We ran LDA on ZrTi3CrN5 [I4mm, No. 107] and found that its magnetization M is 0.24 μB/atom. We ran r2SCAN on NiPdSi2 [Pmm2, No. 25] (-2.25% [001] uniaxial strain) and found that its density of states within about 0.4 eV of the Fermi energy is 0.252 states/eV per atom.